When the band of the torsion of CH3 bonded to C (mixed with the skeletal bend at N bonded to two C and Hf; 2 modes per cell) at the reacting site after the step O-H* + Hf(NEt2)4 → O-Hf(NEt2)3* + HNEt2 on alpha-cristobalite SiO2 (101) surface carrying 4.9 × 10¹⁴ single silanols/cm² (1.6 nm² cell) is calculated with r²SCAN+rVV10 (remark: not checked against measurements; the product may have lower forms; less sure, as it couples to atoms that were held), the per-cell infrared absorption intensity for light polarized normal to the surface is 0.0 km/mol.